Crystal & Space group & Functional & Result & measured \\
\hline
SiB5C & C2/m & PBE & enthalpy of formation 0.07 eV/atom & - \\
orthorhombic V3AsN & Cmcm & PBE & theoretical band gap 0.00 eV & band gap 0 eV (filled Re3B type, a metal, no gap) \\
orthorhombic LiCoSe & Pmma & r2SCAN & net magnetic moment μ 0.00 μB per atom & - \\
tetragonal Mn4Os & I4/m & r2SCAN & cell volume per atom 13.9 Å³ per atom & - \\